DFT results

cubic barium stannate (110) with a cubic FeNi₃(110) overlayer was studied in r2SCAN+rVV10, where its shortest interatomic distance across the interface equals 1.89 angstrom and its interface dipole (ID) equals 0.18 eV.
hexagonal gallium nitride (0001)A with a cubic ceria(111) overlayer was studied in r2SCAN+rVV10, where its W_sep equals 1.93 J/m^2, its shortest interatomic distance across the interface equals 1.89 angstrom and its interface dipole (ID) equals -0.83 eV.
Within r2SCAN+rVV10, Pm-3m TiTc(110) on P4/nmm CaHI(001) (remark: this method failed a lab check: work of separation) is found to have a W_sep of 0.52 J/m^2.
hexagonal tungsten disulfide (0001) on orthorhombic germanium monosulfide (100) was studied in r2SCAN+rVV10 with HSE06 band edges, where its Ev(WS₂) - Ev(GeS) equals -0.30 eV and its Ec(WS₂) - Ec(GeS) equals -0.48 eV.
As in place of Ge or Si at the interface of CoSi2(001) on Si0.5Ge0.5(001) (1.62×10¹⁴ per cm²) was studied in HSE06 hybrid DFT (remark: a nearly equal site gives another shift; an idealized interface; the same calculation in r2SCAN failed its lab check), where its ΔSBH for electrons (doped − undoped) equals -0.30 eV.
trigonal gallium arsenate (0001) with a cubic scandium trialuminide (111) overlayer was studied in r2SCAN+rVV10, where its shortest interatomic distance across the interface equals 1.84 angstrom and its interface dipole (ID) equals -0.68 eV.
aluminum antimonide (110) covered by gold was studied in r2SCAN with HSE06 band edges (remark: this method failed a lab check: a barrier's change between two contacts on one III–V crystal; this method failed a lab check: a barrier's change between two nitrides or other such compounds on Si or Ge), where its n-type Schottky barrier height equals 1.04 eV and its p-type Schottky barrier height equals 0.53 eV. Measurements on Au on AlSb find a Schottky barrier for electrons of 1.08 eV (n-type) and a Schottky barrier for holes of 0.54 eV (300 K, p-type).
Within r2SCAN meta-GGA, SiGe(110) covered by Pt₅Ga₃ is found to have an interface energy per unit area of -0.22 J/m^2.
Nb3Be on amorphous HfO2 was studied in r2SCAN with HSE06 band edges (remark: a learned potential made the glass; doubtful), where its p-type Schottky barrier height equals 4.207 eV.
cubic lanthanum oxide (110) with a tetragonal diplatinum silicide (112) overlayer was studied in r2SCAN+rVV10, where its shortest interatomic distance across the interface equals 1.64 angstrom and its interface dipole (ID) equals 2.47 eV.
Within r2SCAN with hybrid band edges, amorphous Lu0.6Zr0.4O1.03N0.44 on GaN (remark: a learned potential made the glass) is found to have a hole barrier height of -0.31 eV.
half-Heusler niobium iron antimonide (110) on tetragonal dysprosium oxytelluride (103) was studied in r2SCAN+rVV10 with HSE06 band edges (remark: 4f levels left out), where its Ev(NbFeSb) - Ev(Dy₂O₂Te) equals 0.60 eV and its Ec(NbFeSb) - Ec(Dy₂O₂Te) equals 0.19 eV.